At the DFT-r2SCAN level, O vacancy near the amorphous HfO2/amorphous In2O3 interface (0.5 Å into the amorphous In2O3 from interface 2, at a site bonded to 1 Hf + 2 In) (remark: one site in one model; one charge is only metastable; the glass itself may hold the carrier; a nearby site is lower; a lower state of another sort isn't counted; not converged with the cell's size; a lower structure may be missing; the same calculation in HSE06 missed its lab check) shows a thermodynamic transition level ε(+2/0) relative to the valence band maximum of amorphous In2O3 of 2.08 eV.